Formula	Space group	Case	Functional	Remark	Result
CuNi<sub>4</sub>Ti	No. 216	on the lattice of ScNi4Cu	HISS	-	calculated bandgap 0.0 eV
Sr2HfZrP4	P2/m	-	r2SCAN meta-GGA	without LO-TO splitting	highest Γ-point phonon frequency 327 1/cm
Li<sub>2</sub>AgAsS<sub>4</sub>	No. 121	-	PET-OMAD-S (machine-learned potential)	without LO-TO splitting	highest Γ-point phonon frequency 402 1/cm
beta-tin	No. 141	+1% uniaxial strain along [001], other dimensions held	GFN1-xTB (tight binding)	-	lowest Γ-point phonon frequency excluding acoustic modes (imaginary reported as negative) -56.74 1/cm
CdMgH<sub>2</sub>O<sub>2</sub>F<sub>2</sub>	No. 6	-	DFT (PBEsol)	-	m<sub>e</sub>* 0.43 m0
LiNiBa<sub>2</sub>	No. 160	-	PET-OMat-S (machine-learned potential)	-	c<sub>11</sub> 29.18 GPa; c<sub>12</sub> 13.14 GPa; c<sub>13</sub> 5.75 GPa; c<sub>33</sub> 2.89 GPa; c<sub>44</sub> -6.46 GPa
GaCu<sub>2</sub>AgS<sub>4</sub>	No. 121	-	PET-OMat-S (machine-learned potential)	-	cell volume per atom 20 A^3/atom
Y2H2SOSe2	Pm, #6	-	DFT (PBEsol)	doubtful: the cell and its end members may not have kept one structure	enthalpy of mixing ΔH<sub>mix</sub> from the P21/m end members YHOSe and YHSSe 89.06 meV atom⁻¹